DFT (PBEsol) gives Ga3Al2N4As [R3m] a lowest optical phonon at the zone centre (negative if imaginary) of 37.04 cm⁻¹.
HSE06 hybrid DFT gives intermetallic AlPt [Pmma] a density of states within about 0.4 eV of the Fermi level of 0.258 states/eV per atom and a highest zone-centre vibration of the computed cell of 305.5 cm⁻¹.
HSE06 hybrid DFT gives KSbS [P21/m] a calculated smallest direct gap of 1.049 eV.
MACE-MPA-0 (machine-learned potential) gives Na2TiTeO6 [Fm-3m] a bulk modulus of 154 GPa.
Stillinger-Weber (force field) gives Cd2HgSTe2 [Imm2] a bulk modulus of 48 GPa.
DFT (PBEsol) gives BaAu2O4 [I41/a] (+2.4% uniaxial strain along [001], other dimensions held) a lowest optical phonon at the zone centre (negative if imaginary) of 79.56 cm⁻¹, a mean electronic relative permittivity of 6.440 and a long-wavelength refractive index (mean over directions) of 2.538.
rVV10 predicts that GaSH [P1] has a volume of 19.1 Å³ per atom.
HSE06 hybrid DFT gives CdAs2PbO6 [R3] a formation energy of -1.03 eV per atom.